First-principles data

InGaZnO₄ with an amorphous structure, O atom (bonded to 3 In and 1 Zn; 3.31 Å from the defect) at interstitial H (charge +1; as a hydroxyl; nearest metals In at 2.4 Å, In at 2.7 Å, Zn at 2.8 Å, Ga at 2.8 Å and In at 2.9 Å)
functional: r2SCAN
remark: such values missed their lab check; a learned potential made the glass
oxygen-17 quadrupolar coupling C_Q: -3.33 MHz
EFG asymmetry parameter η: 0.75